Computed values

ruthenium on Al sites in the Al3Sc(111) / N-terminated WC-type TaN(0001) coincidence interface, one solute per 0.87 nm² of interface, lattice-matched at 1:4 surface cells with a 0° twist, mismatch strain of -1.6% and -1.6% taken up by TaN by r2SCAN (remark: not checked against measurements; an idealized interface, with no sites tried inside the TaN; the conductor would break within itself first; the fracture surfaces are metastable) -> free-surface segregation energy from a substitutional site in bulk Al3Sc (negative if bound) (solute on the Al3Sc fracture surface) 0.42 eV
[MoO3(C7H4O3)(H2O)]²⁻ dissolved in water, distorted octahedral, singlet, ligand bound by 1 carboxyl O and 1 phenolic O; ligand, in any protonation state: salicylate by ωB97M-V/SMD//B3LYP-D4 with no outer waters -> Wiberg bond order from Mo to the ligand's phenolic O 0.41, Wiberg bond order from Mo to the ligand's carboxyl O 0.29, lowest Wiberg bond order from Mo to oxo 1.45, highest Wiberg bond order from Mo to oxo 1.51, Wiberg bond order from Mo to water 0.12
bare Au(111) substrate, ordered monolayer of the amine C12H27N (R-NH2 → RNH2*, R = dodecyl) by optB88-vdW on rev-vdW-DF2 geometries (remark: not checked against measurements; without the herringbone reconstruction; a small difference, which magnifies errors; at one density or more, not every molecule is bonded to the surface) -> reaction energy per added molecule (on going from 4.58 to 5.49 per nm², negative if favourable) -2.8 eV
amorphous In-Ga-Zn-O (In:Ga:Zn = 2:3:1), Ga atom (bonded to 4 O; 3.46 Å from the defect) at an O vacancy (charge +2; the missing O was bonded to 2 In, 1 Ga and 1 Zn; nearest metals In at 2.3 Å, In at 2.6 Å, Zn at 2.7 Å, Ga at 2.7 Å and In at 3.4 Å) by r2SCAN (remark: such values missed their lab check; a learned potential made the glass) -> quadrupole coupling C_Q of ⁷¹Ga 12.7 MHz, field-gradient asymmetry η 0.76
In/Os(0001) (single adatom) by transition-state theory on PBEsol with r2SCAN+rVV10's prefactor (remark: the same calculation in r2SCAN+rVV10 missed its lab check on barriers; only a scale, as the barrier is under 3 kT) -> rate per path of hopping in the easiest direction (100 °C) 8.2e+10 s⁻¹, rate per path of hopping in the easiest direction (250 °C) 1.8e+11 s⁻¹, rate per path of hopping in the easiest direction (400 °C) 2.9e+11 s⁻¹
intermediate in the aqueous cleavage of the Si-O bond of SiF-O at a bridgehead of the cage Si(OSiH2O)3SiH (a cluster model of SiO2) by HF2⁻, 3 further explicit waters, etchant at 1 mol/L, associative path; at this point: adduct by ωB97M-V/SMD//B3LYP-D4 -> Si-O Wiberg bond order (bond to the leaving group) 0.53, intrinsic atomic orbital charge on the central Si 1.94 e, intrinsic atomic orbital charge on the leaving O -1.01 e
monoclinic ZrO2 (space group P21/c), N on O's site next to interstitial F, charge -1, spin 1/2, on the O site with 3 Zr at a mean 2.09 Å, about C1 symmetry, nucleus: Zr with 6 O at 2.08 to 2.32 Å, 1 N at 2.12 Å and 1 F at 2.28 Å, 2.12 Å from the atom with the most spin by PBEsol on HSE06 geometries (remark: this charge is never the stable one; the isotropic part lacks core polarization) -> axial ⁹¹Zr hyperfine coupling b (A∥ = a + 2b) -2.81 MHz
stibnite (Sb2S3), Ta(i) defect by r2SCAN+rVV10 with HSE06 band edges (remark: a lower state may be missing) -> zero phonon line (hole capture at charge +3) 0.94 eV
Co(CH2CHCH2)(CO)3* dissociation into Co(CH2CHCH)(CO)3* and H* on Si-terminated CoSi2(111) with 6.1 preadsorbed Co atoms per nm², slab cell with a surface area of 1.49 nm² by harmonic transition-state theory on rev-vdW-DF2 (remark: this method missed its lab check on clean surfaces' barriers; a bond is so stretched that an adsorbate may be little more than its pieces; may be too fast, as any rise to the separated fragments isn't counted; further bonds break past the saddle) -> log10 of the forward rate constant in s⁻¹ (200 °C) 0.9, log10 of the forward rate constant in s⁻¹ (300 °C) 3.1, log10 of the forward rate constant in s⁻¹ (400 °C) 4.6
wurtzite GaN (space group P63mc), Ca on Ga's site next to P on N's site, net spin 1 μB at charge +2 and 0 μB at charge +1, in a metastable form at charge +2 by r2SCAN (remark: it has rearranged away from the named sites; one charge is never the lowest (negative U); one charge would lose its carrier to a band; this method missed its lab check) -> transition level above valence band (+2/+1) -0.36 eV, transition level below conduction band (+2/+1) 2.73 eV
first TS of Si-N bond scission by the H2PO4⁻ ion in aqueous solution (SiH(OH)2-NHSiH3 cluster model of silicon nitride), 3 further explicit waters, etchant at 1 mol/L, associative path; at this point: Si-O forms by ωB97M-V/SMD//B3LYP-D4 -> Si-N Wiberg bond order (bond to the leaving group) 0.55, intrinsic atomic orbital charge on the central Si 1.61 e, intrinsic atomic orbital charge on the leaving N -0.97 e, Si-O Wiberg bond order (forming bond) 0.18
TiSi2 (space group Cmcm, orthorhombic), Zr(Si) defect, energetically preferred site among the inequivalent ones by RPBE on r2SCAN geometries (remark: not checked against measurements) -> solution energy (against bulk Zr and bulk Si) 0.91 eV